[HSE] FrAgCu2S2 (space group C2/m), C2/m order with 33% unlike pairs (remark: doubtful: it includes the strain energy of another functional's geometry): total energy with respect to the C2/m configuration with 67% unlike-atom pairs = 5.127 meV per atom